Relaxed structures from a DFT study of Zn on Si's site near the interface of amorphous SiO2 on amorphous InGaZnO4

They can include metastable forms and reference structures, such as a clean host or a free molecule. Learned potentials proposed many of the starting structures, and made any amorphous part.

A periodic cell (Ga20In20O150Si34Zn21, charge +3, net moment 1 μB), relaxed in r2SCAN:
245
Lattice="11 0 0 0 11 0 0 0 26.3236" pbc="T T T"
O 6.878 4.505 0.053
Si 9.296 10.081 0.121
O 7.601 9.954 0.192
O 4.617 10.246 0.316
O 6.672 1.867 0.41
O 9.731 0.535 0.566
Zn 8.794 2.136 0.628
O 4.615 3.755 0.592
Zn 0.46 5.76 0.568
O 1.565 7.429 0.561
Ga 6.252 0.128 0.735
O 2.089 2.484 0.734
O 1.927 10.351 0.812
In 5.429 5.788 0.938
O 9.563 5.967 1.072
O 6.695 7.443 1.184
O 9.997 9.013 1.159
Zn 3.006 3.88 1.912
Ga 0.901 8.771 1.853
In 8.677 7.555 1.962
In 1.775 0.999 2.159
O 9.094 3.16 2.245
O 1.08 4.74 2.222
Zn 4.512 9.466 2.501
O 6.067 10.841 2.53
O 4.334 5.457 2.7
O 2.668 8.505 2.845
Ga 10.709 3.644 2.918
O 10.928 7.534 3.116
O 6.062 2.919 3.212
O 0.679 10.302 3.174
O 3.435 10.986 3.232
O 3.196 2.599 3.394
O 0.539 2.098 3.506
Zn 7.882 2.473 3.525
Zn 3.649 7.036 3.686
O 8.175 8.586 3.744
Ga 5.578 4.58 3.807
Zn 0.816 5.966 3.849
In 4.977 1.267 3.865
O 7.061 5.693 3.965
Zn 7.319 10.297 3.97
O 5.134 8.288 4.191
Ga 2.226 9.898 4.157
O 8.503 0.826 4.366
O 10.354 4.597 4.539
In 10.637 0.614 4.71
In 9.976 8.234 4.847
O 2.41 6.211 4.931
Zn 6.828 7.453 4.855
Ga 2.51 2.278 5.064
O 5.916 10.842 5.269
O 1.832 0.589 5.407
In 8.417 5.017 5.435
O 4.817 4.711 5.478
O 7.304 3.209 5.683
O 2.751 9.035 5.701
O 4.303 2.026 5.811
O 10.819 9.828 5.813
Zn 4.873 9.247 5.916
O 8.596 7.053 5.998
O 0.182 7.032 6.17
O 10.151 1.918 6.348
O 1.893 3.589 6.255
Zn 10.9 3.73 6.332
Ga 3.167 5.026 6.253
In 8.003 1.355 6.482
Ga 1.905 7.557 6.49
Ga 5.638 3.551 6.732
O 6.167 7.946 6.855
O 8.29 10.384 7.043
Ga 4.564 0.95 7.325
O 9.44 4.804 7.347
In 2.005 10.521 7.251
O 3.006 6.41 7.442
Ga 10.005 6.677 7.585
Zn 10.1 9.848 7.636
O 4.339 10.153 7.572
O 6.133 1.797 7.718
O 6.586 4.919 7.736
Ga 7.51 8.876 7.718
O 4.023 3.925 7.865
O 2.902 1.249 8.179
O 1.591 8.656 8.165
Zn 5.665 6.636 8.328
Zn 10.42 1.713 8.352
Ga 2.441 3.014 8.391
O 9.181 8.194 8.43
O 0.353 0.049 8.475
O 8.505 2.194 8.54
Ga 7.989 4.029 8.603
O 0.608 3.278 8.722
O 0.332 6.2 8.863
In 2.315 6.987 9.385
O 4.382 7.684 9.446
O 6.915 9.392 9.403
Ga 6.767 1.478 9.588
Zn 4.838 4.113 9.742
Ga 10.835 4.66 9.711
In 4.819 9.646 9.77
O 6.617 3.34 10
O 8.977 4.791 10.005
Zn 0.99 9.66 9.969
O 5.133 0.681 10.063
O 3.132 3.046 10.206
O 6.405 6.343 10.357
O 3.602 5.574 10.508
In 8.564 9.198 10.637
O 2.846 10.112 10.728
O 10.309 10.288 10.764
In 3.174 1.127 10.895
O 7.867 0.924 11.035
Ga 7.985 5.919 11.142
O 1.428 8.008 11.078
O 0.651 4.977 11.332
Ga 4.842 6.782 11.269
O 10 2.645 11.547
Zn 2.535 4.302 11.529
O 9.087 7.309 11.583
Ga 10.548 0.872 11.686
In 7.929 2.94 11.792
O 1.305 1.383 11.916
O 4.795 8.551 11.981
In 0.252 6.878 12.368
O 5.681 2.708 12.45
O 7.588 9.435 12.528
O 7.596 4.843 12.567
In 2.725 8.986 12.689
Zn 0.017 3.819 12.774
Zn 7.928 0.257 13.026
O 3.682 1.051 13.023
O 4.602 5.834 13.045
O 9.912 0.092 13.328
O 2.428 4.324 13.41
O 2.225 7.006 13.424
O 6.032 0.148 13.534
Si 5.162 1.512 13.467
Zn 8.543 7.963 13.506
Ga 5.775 9.233 13.453
O 10.296 5.487 13.62
O 10.432 8.433 13.574
O 8.046 2.022 13.735
O 1.329 10.235 13.844
In 6.046 4.438 13.906
Si 3.137 5.72 13.877
In 1.816 1.387 13.989
Si 10.753 9.906 14.124
O 0.079 2.636 14.228
O 6.73 7.947 14.408
O 4.104 9.31 14.441
O 5.232 2.613 14.671
Zn 9.322 2.452 15.102
Si 9.677 5.452 15.127
O 8.703 4.177 15.283
O 8.689 6.771 15.324
O 6.305 5.513 15.547
O 3.469 5.707 15.453
Si 7.051 6.902 15.642
O 10.208 9.932 15.65
O 2.243 1.991 15.858
Si 4.094 9.714 16.045
O 10.912 5.495 16.149
O 5.403 10.646 16.235
O 9.93 1.361 16.424
O 2.763 10.525 16.459
O 7.893 10.719 16.733
Si 9.497 10.841 16.796
O 4.431 3.753 16.968
Si 3.609 5.143 16.974
O 4.249 8.459 17.025
Si 2.493 1.005 17.118
O 6.705 7.527 17.078
Si 6.463 0.2 17.327
O 6.302 1.817 17.37
O 2.103 4.943 17.553
Si 0.543 5.387 17.629
Si 4.964 2.574 17.927
O 4.493 6.118 17.929
Si 5.272 7.526 17.873
O 3.79 1.457 17.976
O 1.264 0.964 18.135
O 0.455 6.867 18.291
O 10.07 10.517 18.26
O 10.652 4.339 18.483
O 6.23 10.613 18.812
Si 0.003 0.596 19.058
O 10.08 1.901 19.328
O 5.674 8.098 19.334
O 5.314 3.141 19.394
O 2.487 7.952 19.648
Si 1.007 7.282 19.747
Si 10.375 3.421 19.787
Si 5.702 9.61 19.963
O 3.12 4.143 20.433
O 4.155 9.871 20.371
O 0.514 10.958 20.43
O 0.041 8.352 20.485
O 1.121 5.937 20.631
O 0.695 3.371 20.717
Si 4.686 3.872 20.678
O 9.132 3.989 20.681
O 5.363 5.325 20.925
Si 3.22 8.671 20.915
Si 1.723 4.531 21.126
Si 0.565 9.637 21.343
O 6.547 9.761 21.325
O 4.015 7.542 21.765
O 2.075 9.329 21.841
O 4.895 2.975 22.007
Si 5.025 6.346 22.13
Si 8.79 3.907 22.259
O 7.483 3.004 22.526
O 6.44 6.981 22.545
O 1.901 4.662 22.724
O 10.694 9.895 22.654
Si 6.614 10.352 22.848
O 5.965 0.828 22.939
O 8.878 8.027 22.888
Si 6.043 2.426 22.999
O 10.108 3.362 23.025
O 8.528 5.375 22.958
Si 7.868 6.833 23.237
O 8.197 10.57 23.154
O 4.376 5.48 23.371
Si 9.359 9.494 23.414
Si 2.921 4.978 23.918
O 5.935 9.405 23.959
O 5.736 2.92 24.524
Si 10.534 3.376 24.584
O 0.695 2.279 24.828
O 2.953 3.603 24.8
O 2.378 6.246 24.796
O 7.631 6.858 24.864
O 9.69 9.49 24.995
O 2.823 9.017 25.12
O 2.951 0.844 25.201
O 10.875 4.869 25.194
Si 2.201 2.301 25.434
O 9.105 3.12 25.363
In 6.245 8.368 25.646
In 8.711 5.22 25.695
Si 2.764 7.503 25.741
Si 3.069 10.396 25.96
Si 5.913 3.197 26.098
O 4.328 7.254 26.227

A periodic cell (Ga20In20O150Si34Zn21, charge +4), relaxed in r2SCAN:
245
Lattice="11 0 0 0 11 0 0 0 26.3236" pbc="T T T"
O 6.921 4.487 0.104
Si 9.28 10.04 0.117
O 7.595 9.931 0.2
O 6.689 1.842 0.336
O 4.581 10.242 0.316
O 9.735 0.509 0.496
Zn 8.801 2.105 0.546
O 4.634 3.746 0.543
Zn 0.513 5.748 0.508
O 1.57 7.424 0.519
Ga 6.223 0.116 0.671
O 2.12 2.481 0.695
O 1.906 10.35 0.794
In 5.424 5.774 0.925
O 9.622 5.924 1.077
O 6.756 7.377 1.12
O 9.991 9.006 1.181
Ga 0.894 8.752 1.82
Zn 3.012 3.858 1.903
In 8.71 7.497 1.974
In 1.809 1.005 2.139
O 9.05 3.187 2.132
O 1.098 4.737 2.166
Zn 4.516 9.457 2.44
O 6.045 10.863 2.47
O 4.286 5.436 2.66
Ga 10.688 3.654 2.799
O 2.652 8.475 2.781
O 5.994 2.903 3.146
O 10.924 7.519 3.116
O 0.655 10.247 3.182
O 3.444 10.96 3.232
O 0.437 2.061 3.322
Zn 7.842 2.532 3.444
O 3.13 2.553 3.393
Zn 3.647 7.034 3.667
O 8.188 8.586 3.695
Ga 5.547 4.57 3.758
Zn 0.832 5.946 3.809
Zn 7.366 10.302 3.78
In 4.981 1.243 3.904
O 7.003 5.715 3.875
O 5.093 8.324 4.099
Ga 2.233 9.845 4.083
O 8.537 0.845 4.217
O 10.345 4.595 4.424
In 10.641 0.62 4.619
Zn 6.789 7.488 4.777
In 9.999 8.27 4.842
O 2.405 6.215 4.934
Ga 2.513 2.257 5.111
O 6.127 10.894 5.195
In 8.414 5.044 5.306
O 1.731 0.591 5.363
O 4.762 4.647 5.426
O 7.358 3.226 5.5
O 2.633 9.056 5.662
O 4.227 1.939 5.841
Zn 4.918 9.375 5.801
O 8.598 7.039 5.894
O 10.46 9.956 5.925
O 1.814 3.614 6.191
Zn 10.843 3.706 6.203
Ga 3.123 4.973 6.243
O 0.205 7.107 6.197
In 7.982 1.284 6.265
O 10.2 1.864 6.311
Ga 1.956 7.544 6.465
Ga 5.649 3.512 6.628
O 6.091 7.96 6.765
O 9.444 4.798 7.231
In 1.875 10.555 7.191
O 6.164 1.837 7.424
O 3.115 6.418 7.428
O 4.198 10.191 7.427
Ga 9.933 6.684 7.508
Ga 4.486 1.019 7.559
O 6.512 4.889 7.659
O 7.916 10.635 7.662
Ga 7.38 8.805 7.785
Zn 9.873 9.934 7.784
O 3.966 3.912 7.863
Zn 5.238 6.607 8.015
O 2.705 1.289 8.165
O 1.683 8.713 8.19
Zn 10.486 1.75 8.343
O 8.586 2.194 8.324
O 9.085 8.194 8.291
Ga 7.978 3.979 8.448
Ga 2.434 3.052 8.572
O 0.217 10.96 8.746
O 0.609 3.307 8.934
O 0.244 6.236 8.864
Ga 7.024 1.141 9.053
In 2.151 7.012 9.409
O 5.139 0.662 9.479
O 4.242 7.586 9.503
O 6.585 8.902 9.45
In 4.601 9.614 9.53
O 6.714 3.055 9.747
Zn 5.034 4.055 9.672
Ga 10.709 4.741 9.763
O 8.845 4.88 9.837
Zn 1.227 9.818 9.98
O 3.32 3.17 10.288
O 5.91 5.706 10.447
O 7.863 0.428 10.588
O 2.961 5.819 10.92
In 7.934 9.345 10.901
O 3.006 10.345 10.87
Ga 7.668 5.745 11.002
In 3.591 1.311 11.143
O 1.417 8.263 11.13
Ga 4.575 6.715 11.28
O 8.449 7.326 11.435
In 7.564 2.412 11.524
O 0.285 4.979 11.519
Zn 2.147 4.131 11.598
O 9.586 2.654 11.655
O 5.563 1.972 12.025
O 1.57 1.979 12.056
O 4.828 8.459 12.095
In 0.518 6.881 12.438
Ga 10.822 1.63 12.512
O 7.658 4.526 12.455
In 2.847 9.094 12.803
Zn 9.853 4.212 12.854
O 7.647 9.382 12.943
O 10.002 0.089 13.119
O 4.679 5.794 13.11
O 10.409 8.482 13.231
Zn 8.618 7.658 13.398
O 3.687 1.167 13.474
Si 5.278 1.405 13.53
O 2.541 4.331 13.546
O 2.328 7.02 13.537
Ga 5.849 9.039 13.618
O 10.005 5.957 13.748
O 6.114 0.065 13.814
O 1.391 10.186 13.776
Si 10.834 9.88 13.924
O 7.534 2.499 14.045
O 10.957 2.815 14.004
In 6.24 4.695 13.994
Si 3.254 5.739 13.968
Zn 8.119 10.886 14.022
In 2.084 2.365 14.216
O 6.815 7.559 14.395
O 5.729 2.66 14.53
O 4.23 9.201 14.603
O 8.209 1.732 14.811
Si 9.807 5.712 15.378
O 10.063 9.839 15.385
O 9.052 4.301 15.48
O 3.66 5.735 15.524
Zn 9.978 2.767 15.713
O 6.633 5.38 15.815
Si 7.187 6.881 15.855
O 8.834 6.92 15.867
O 0.239 5.659 16.103
O 2.151 2.258 16.195
Si 4.168 9.766 16.16
O 10.414 1.187 16.383
O 5.561 10.559 16.39
O 2.905 10.731 16.376
O 8.07 10.828 16.672
Si 9.705 10.787 16.688
O 4.582 3.764 16.972
Si 3.768 5.154 17.047
O 6.604 7.713 17.077
Si 2.595 1.102 17.22
O 4.139 8.564 17.235
Si 6.641 0.207 17.395
O 6.446 1.819 17.416
O 2.265 4.976 17.625
Si 0.725 5.454 17.649
O 3.941 1.494 18.044
Si 5.116 2.599 17.962
O 4.606 6.15 18.003
Si 5.242 7.626 17.97
O 10.258 10.397 18.148
O 1.487 0.819 18.343
O 10.759 4.34 18.348
O 0.572 6.906 18.34
O 6.496 10.615 18.889
Si 0.07 0.533 19.028
O 10.174 1.889 19.144
O 5.476 3.231 19.4
O 5.743 8.137 19.42
Si 10.462 3.394 19.658
O 2.584 8.022 19.694
Si 1.127 7.309 19.802
Si 5.835 9.657 20.019
O 3.196 4.085 20.394
O 4.283 9.967 20.38
O 9.211 3.943 20.549
O 0.312 10.964 20.501
O 0.763 3.362 20.61
O 1.258 5.926 20.615
O 0.146 8.332 20.578
Si 4.771 3.92 20.669
O 5.352 5.413 20.918
Si 3.309 8.796 20.934
Si 1.803 4.489 21.083
Si 0.602 9.667 21.398
O 6.653 9.779 21.394
O 4.053 7.659 21.826
O 2.16 9.517 21.804
O 4.982 3.02 21.992
Si 8.861 3.922 22.131
Si 5.032 6.419 22.14
O 7.57 3.011 22.443
O 6.451 7.028 22.577
O 1.95 4.599 22.687
O 8.575 5.413 22.738
O 8.894 8.054 22.832
O 10.804 9.842 22.77
O 10.166 3.404 22.943
Si 6.709 10.401 22.899
O 6.052 0.872 22.962
Si 6.136 2.471 22.97
Si 7.922 6.824 23.16
O 8.295 10.606 23.206
O 4.384 5.52 23.356
Si 9.412 9.47 23.436
Si 2.949 4.964 23.889
O 6.008 9.474 24.016
O 5.839 3.011 24.479
Si 10.562 3.384 24.506
O 0.725 2.3 24.776
O 3.002 3.588 24.768
O 2.377 6.218 24.778
O 7.72 6.792 24.797
O 9.669 9.373 25.027
O 10.873 4.878 25.143
O 2.818 9.007 25.093
O 2.947 0.826 25.165
O 9.137 3.11 25.292
Si 2.228 2.296 25.397
In 6.327 8.3 25.602
In 8.733 5.193 25.713
Si 2.78 7.489 25.707
Si 3.051 10.386 25.938
Si 5.951 3.204 26.07
O 4.349 7.243 26.184

A periodic cell (Ga20In20O150Si34Zn21, charge +2), relaxed in r2SCAN:
245
Lattice="11 0 0 0 11 0 0 0 26.3236" pbc="T T T"
O 6.907 4.497 0.116
Si 9.301 10.043 0.118
O 7.608 9.932 0.203
O 6.685 1.847 0.328
O 4.59 10.265 0.306
O 9.759 0.513 0.449
Zn 8.813 2.099 0.517
O 4.623 3.749 0.55
Zn 0.516 5.758 0.518
O 1.578 7.434 0.518
Ga 6.234 0.12 0.675
O 2.099 2.486 0.698
O 1.919 10.368 0.798
In 5.418 5.781 0.943
O 9.638 5.954 1.094
O 6.772 7.372 1.118
O 10.005 9.011 1.186
Ga 0.897 8.76 1.836
Zn 3.01 3.865 1.91
In 8.726 7.514 1.993
O 9.073 3.203 2.093
In 1.823 1.012 2.159
O 1.106 4.746 2.174
Zn 4.54 9.461 2.471
O 6.061 10.873 2.469
O 4.288 5.439 2.671
Ga 10.688 3.655 2.792
O 2.642 8.479 2.78
O 6.013 2.909 3.146
O 10.924 7.532 3.138
O 0.666 10.272 3.176
O 3.46 10.961 3.251
O 0.475 2.09 3.358
Zn 7.865 2.528 3.39
O 3.157 2.555 3.386
Zn 3.642 7.045 3.682
O 8.188 8.584 3.714
Ga 5.553 4.568 3.765
Zn 0.828 5.948 3.814
Zn 7.396 10.323 3.777
In 5.001 1.25 3.918
O 7.006 5.72 3.877
O 5.088 8.329 4.093
Ga 2.237 9.847 4.086
O 8.575 0.866 4.19
O 10.334 4.603 4.419
In 10.65 0.629 4.626
Zn 6.774 7.492 4.774
O 2.4 6.213 4.94
In 9.993 8.258 4.869
Ga 2.506 2.262 5.095
O 6.175 10.95 5.212
In 8.409 5.043 5.312
O 1.738 0.595 5.369
O 4.764 4.658 5.43
O 7.338 3.236 5.524
O 2.576 9.051 5.666
O 4.219 1.95 5.844
Zn 4.974 9.416 5.796
O 8.594 7.035 5.924
O 10.468 9.952 5.926
In 7.94 1.262 6.231
O 1.805 3.62 6.169
Zn 10.835 3.699 6.191
Ga 3.119 4.97 6.248
O 0.197 7.086 6.218
O 10.196 1.864 6.31
Ga 1.945 7.537 6.474
Ga 5.644 3.513 6.632
O 6.091 7.953 6.758
O 9.437 4.788 7.236
In 1.877 10.545 7.192
O 6.145 1.839 7.439
O 3.107 6.417 7.434
O 4.164 10.19 7.423
Ga 9.932 6.669 7.535
Ga 4.472 1.014 7.559
O 7.926 10.614 7.636
O 6.494 4.885 7.69
Ga 7.392 8.788 7.762
Zn 9.87 9.943 7.781
O 3.949 3.919 7.853
Zn 5.237 6.613 8.017
O 2.698 1.292 8.176
O 1.676 8.702 8.207
Zn 10.474 1.749 8.327
O 8.57 2.182 8.309
O 9.094 8.194 8.316
Ga 7.978 3.967 8.449
Ga 2.433 3.053 8.586
O 0.217 10.959 8.746
O 0.606 3.301 8.942
O 0.242 6.218 8.889
Ga 7.018 1.156 9.058
In 2.154 7 9.422
O 6.577 8.887 9.418
O 5.14 0.65 9.478
O 4.246 7.571 9.511
In 4.594 9.602 9.505
Zn 5.047 4.062 9.666
O 6.721 3.053 9.764
Ga 10.705 4.721 9.796
O 8.842 4.876 9.835
Zn 1.228 9.81 9.976
O 3.347 3.177 10.279
O 5.912 5.699 10.47
O 7.876 0.417 10.565
In 7.957 9.32 10.837
O 2.965 5.819 10.942
O 3.007 10.327 10.851
Ga 7.67 5.717 11.023
In 3.601 1.298 11.116
O 1.42 8.258 11.134
Ga 4.581 6.708 11.303
O 8.448 7.306 11.423
In 7.576 2.394 11.539
O 0.292 4.97 11.543
O 9.597 2.67 11.63
Zn 2.157 4.118 11.598
O 5.569 1.94 12.017
O 1.603 1.967 11.983
O 4.827 8.461 12.104
In 0.521 6.88 12.445
Ga 10.855 1.66 12.472
O 7.66 4.501 12.471
In 2.851 9.1 12.799
Zn 9.859 4.195 12.924
O 7.636 9.409 12.86
O 10.029 0.112 13.091
O 4.713 5.806 13.143
O 10.401 8.511 13.176
O 3.672 1.093 13.432
Zn 8.615 7.685 13.376
Si 5.258 1.398 13.528
O 2.584 4.319 13.539
O 2.339 7.014 13.536
Ga 5.864 9.076 13.606
O 10.003 6.006 13.749
O 6.121 0.072 13.835
O 1.393 10.168 13.799
Si 10.827 9.888 13.904
Zn 8.147 10.91 13.913
O 0.016 2.804 13.963
In 6.254 4.611 14.029
Si 3.273 5.736 13.968
O 7.577 2.467 14.058
In 2.104 2.346 14.18
O 6.875 7.671 14.436
O 5.591 2.663 14.52
O 4.24 9.204 14.607
O 8.196 1.693 14.864
O 9.063 4.279 15.382
Si 9.79 5.696 15.367
O 10.02 9.815 15.351
O 3.615 5.745 15.541
Zn 10.022 2.768 15.712
O 6.547 5.446 15.797
Si 7.179 6.904 15.861
O 8.822 6.879 15.92
O 0.223 5.64 16.105
O 2.181 2.264 16.169
Si 4.18 9.771 16.157
O 10.431 1.148 16.315
O 5.568 10.564 16.407
O 2.916 10.734 16.376
O 8.082 10.834 16.74
Si 9.713 10.777 16.664
O 4.581 3.785 17
Si 3.756 5.167 17.055
O 6.612 7.722 17.109
Si 2.604 1.114 17.202
O 4.14 8.576 17.242
Si 6.644 0.216 17.412
O 6.447 1.83 17.426
O 2.256 4.977 17.648
Si 0.711 5.44 17.643
O 3.943 1.502 18.045
Si 5.116 2.606 17.966
O 4.585 6.168 18.019
Si 5.24 7.636 17.977
O 10.299 10.363 18.113
O 1.499 0.838 18.33
O 10.755 4.32 18.349
O 0.546 6.892 18.341
O 6.463 10.638 18.913
Si 0.084 0.508 18.995
O 10.179 1.859 19.134
O 5.479 3.221 19.413
O 5.724 8.149 19.436
Si 10.462 3.364 19.651
O 2.56 8.02 19.693
Si 1.108 7.295 19.799
Si 5.811 9.669 20.034
O 3.196 4.073 20.407
O 4.255 9.965 20.398
O 9.206 3.902 20.538
O 0.33 10.935 20.47
O 0.763 3.345 20.605
O 1.252 5.91 20.607
O 0.125 8.307 20.586
Si 4.772 3.912 20.679
O 5.352 5.406 20.922
Si 3.289 8.783 20.938
Si 1.797 4.477 21.085
Si 0.584 9.65 21.392
O 6.63 9.793 21.408
O 4.036 7.641 21.82
O 2.137 9.487 21.817
O 4.986 3.012 22
Si 8.859 3.92 22.123
Si 5.024 6.411 22.145
O 7.572 3.007 22.452
O 6.435 7.03 22.585
O 1.94 4.603 22.686
O 8.558 5.428 22.663
O 8.874 8.057 22.827
O 10.777 9.848 22.754
O 10.173 3.436 22.937
Si 6.698 10.4 22.92
O 6.047 0.875 22.991
Si 6.139 2.475 22.99
Si 7.913 6.816 23.155
O 8.285 10.606 23.217
O 4.375 5.505 23.351
Si 9.398 9.467 23.444
Si 2.933 4.972 23.895
O 6.001 9.464 24.026
O 5.832 3.03 24.487
Si 10.548 3.412 24.512
O 0.706 2.312 24.772
O 2.978 3.602 24.775
O 2.381 6.249 24.758
O 7.725 6.766 24.788
O 9.668 9.347 25.027
O 2.824 9.023 25.096
O 2.936 0.842 25.16
O 10.883 4.887 25.158
O 9.106 3.131 25.256
Si 2.204 2.306 25.404
In 6.349 8.298 25.613
Si 2.784 7.505 25.709
In 8.739 5.19 25.767
Si 3.058 10.404 25.943
Si 5.942 3.213 26.085
O 4.354 7.247 26.183

A periodic cell (Ga20In20O150Si34Zn21, charge +2, net moment 2 μB), relaxed in r2SCAN:
245
Lattice="11 0 0 0 11 0 0 0 26.3236" pbc="T T T"
O 6.867 4.572 0.044
Si 9.268 10.117 0.128
O 7.576 10.006 0.224
O 4.642 10.308 0.22
O 9.727 0.59 0.434
O 6.673 1.928 0.371
Zn 0.467 5.822 0.541
O 1.541 7.508 0.527
Zn 8.805 2.186 0.571
O 4.607 3.809 0.569
Ga 6.225 0.203 0.716
O 2.126 2.544 0.733
O 1.974 10.438 0.831
In 5.393 5.836 0.944
O 9.574 6.053 1.021
O 6.671 7.478 1.158
O 9.979 9.1 1.207
In 8.656 7.592 1.93
Ga 0.89 8.808 1.863
Zn 3.004 3.921 1.957
O 9.064 3.309 2.124
In 1.863 1.065 2.194
O 1.088 4.802 2.181
O 6.037 10.894 2.5
Zn 4.565 9.473 2.568
O 4.292 5.474 2.702
Ga 10.694 3.699 2.826
O 2.665 8.526 2.81
O 10.932 7.57 3.105
O 5.995 2.948 3.161
O 0.682 10.302 3.207
O 3.479 0 3.314
O 0.462 2.115 3.343
O 3.151 2.59 3.432
Zn 7.853 2.605 3.4
Zn 3.647 7.077 3.709
O 8.144 8.6 3.682
Ga 5.549 4.601 3.808
Zn 0.825 6.005 3.825
Zn 7.429 10.367 3.785
O 7.004 5.734 3.932
In 5.031 1.284 3.964
O 8.547 0.941 4.144
Ga 2.244 9.888 4.129
O 5.101 8.338 4.168
O 10.356 4.655 4.453
In 10.627 0.68 4.623
Zn 6.808 7.513 4.81
In 9.961 8.296 4.804
O 2.394 6.246 4.947
Ga 2.536 2.253 5.148
O 6.225 10.979 5.264
O 1.703 0.619 5.442
In 8.414 5.044 5.365
O 4.761 4.656 5.482
O 7.316 3.265 5.557
O 2.63 9.107 5.708
O 10.095 10.044 5.827
O 4.247 1.927 5.888
O 8.633 7.043 5.915
Zn 5.02 9.424 5.851
In 7.936 1.279 6.226
O 10.106 1.977 6.238
O 1.853 3.633 6.204
Zn 10.88 3.77 6.216
Ga 3.115 5.018 6.244
O 0.21 7.22 6.174
Ga 1.957 7.601 6.51
Ga 5.664 3.567 6.721
O 6.197 8.029 6.807
O 9.476 4.844 7.292
In 2.069 10.583 7.289
O 3.142 6.455 7.413
O 6.21 1.906 7.513
Ga 9.959 6.742 7.482
O 4.288 10.174 7.517
Ga 4.619 0.99 7.582
O 6.555 4.97 7.698
Zn 9.957 9.989 7.756
O 7.931 10.739 7.803
Ga 7.432 8.895 7.857
O 4.013 3.952 7.979
Zn 5.358 6.646 8.013
Zn 10.504 1.797 8.197
O 1.686 8.709 8.223
O 2.905 1.305 8.281
O 9.153 8.258 8.332
O 8.623 2.26 8.418
O 0.351 0.084 8.478
Ga 2.49 3.048 8.617
Ga 7.971 4.023 8.552
O 0.657 3.323 8.793
O 0.319 6.28 8.795
Ga 7.166 1.175 9.132
In 2.267 6.999 9.399
O 4.368 7.573 9.463
O 5.346 0.576 9.557
Ga 10.796 4.752 9.621
O 6.77 8.879 9.577
In 4.743 9.555 9.702
O 6.677 3.159 9.824
Zn 4.981 4.251 9.788
O 8.944 4.849 9.923
Zn 1.043 9.74 9.991
O 3.128 3.039 10.428
O 3.336 5.62 10.625
O 6.12 5.825 10.578
O 7.969 0.564 10.795
In 8.407 9.057 10.783
O 10.256 10.046 10.757
O 2.921 10.357 10.786
In 3.817 1.217 10.972
O 1.464 8.083 11.107
Ga 7.824 5.702 11.181
Ga 4.695 6.749 11.338
O 0.464 4.946 11.36
Ga 9.752 0.613 11.519
O 9.761 2.435 11.524
In 7.56 2.55 11.631
Zn 2.337 4.331 11.643
O 8.868 7.128 11.65
O 5.562 2.004 12.04
O 4.701 8.598 11.951
In 0.281 6.892 12.388
O 1.058 1.599 12.528
Zn 10.028 4.033 12.484
O 7.869 4.451 12.566
In 2.684 9.064 12.741
O 7.488 9.355 12.67
O 4.619 6.11 13.118
O 3.509 1.243 13.272
O 9.78 0.04 13.354
Si 5.122 1.379 13.472
O 0.797 2.202 13.544
O 2.154 7.019 13.502
Zn 8.458 7.845 13.544
O 10.308 8.374 13.498
Ga 5.698 9.067 13.486
O 2.651 4.391 13.572
Zn 7.81 0.034 13.671
O 10.358 5.46 13.7
O 1.248 10.126 13.727
O 5.856 10.976 13.732
O 7.883 2.01 13.791
Si 3.261 5.912 13.954
Si 10.723 9.84 14.07
In 6.961 3.827 14.473
O 6.671 7.817 14.491
O 4.062 9.169 14.546
O 5.258 2.549 14.613
In 3.155 2.824 14.822
Zn 9.379 2.173 15.008
Si 9.756 5.404 15.208
O 8.944 4.016 15.352
O 8.652 6.614 15.378
O 6.288 5.346 15.551
O 3.466 5.814 15.566
O 10.144 9.783 15.6
Si 7.011 6.754 15.67
Si 4.087 9.678 16.108
O 1.984 2.046 16.187
O 0.002 5.556 16.189
O 10.222 1.289 16.306
O 5.409 10.595 16.316
O 2.786 10.534 16.524
O 7.941 10.927 16.533
Si 9.594 10.874 16.682
O 4.282 3.726 16.917
Si 3.609 5.226 17.068
O 6.714 7.393 17.111
O 4.267 8.436 17.124
Si 6.522 0.244 17.278
Si 2.435 0.944 17.272
O 6.255 1.863 17.325
O 2.119 5.027 17.665
Si 0.554 5.468 17.698
Si 4.916 2.578 17.933
Si 5.321 7.518 17.939
O 4.559 6.087 18.042
O 3.786 1.44 18.056
O 9.984 10.524 18.211
O 0.453 6.956 18.331
O 1.312 0.748 18.389
O 10.63 4.421 18.5
O 6.43 10.643 18.778
Si 10.877 0.566 19.094
O 10.053 1.953 19.252
O 5.321 3.259 19.328
O 5.788 8.135 19.358
O 2.519 8.047 19.627
Si 10.351 3.448 19.765
Si 1.063 7.336 19.774
Si 5.821 9.672 19.928
O 4.258 9.957 20.262
O 3.106 4.045 20.443
O 1.234 5.952 20.578
O 0.105 8.345 20.587
O 0.137 10.977 20.562
O 0.668 3.397 20.696
Si 4.69 3.918 20.66
O 9.116 4.021 20.662
O 5.259 5.417 20.874
Si 3.268 8.821 20.851
Si 1.727 4.521 21.116
O 6.624 9.846 21.305
Si 0.551 9.681 21.409
O 4.016 7.688 21.75
O 2.139 9.582 21.715
O 4.987 3.013 21.959
Si 4.98 6.441 22.095
Si 8.816 3.958 22.251
O 7.542 3.022 22.539
O 6.426 7.012 22.484
O 1.881 4.691 22.709
O 8.853 8.056 22.848
O 10.824 9.775 22.828
Si 6.712 10.408 22.838
O 8.513 5.423 22.922
O 6.036 0.871 22.964
Si 6.095 2.471 23.002
O 10.156 3.447 22.995
O 8.306 10.619 23.114
Si 7.837 6.872 23.211
O 4.331 5.564 23.322
Si 9.388 9.473 23.448
Si 2.891 5.053 23.902
O 6.046 9.425 23.917
O 5.739 2.999 24.499
Si 10.544 3.454 24.568
O 2.349 6.339 24.75
O 0.701 2.358 24.833
O 2.948 3.688 24.791
O 7.588 6.89 24.83
O 9.599 9.399 25.04
O 2.803 9.098 25.101
O 2.948 0.92 25.173
O 10.882 4.942 25.174
O 9.096 3.196 25.302
Si 2.209 2.378 25.438
In 8.698 5.276 25.683
Si 2.744 7.581 25.718
In 6.227 8.431 25.65
Si 3.076 10.475 25.943
Si 5.91 3.265 26.083
O 4.303 7.306 26.199
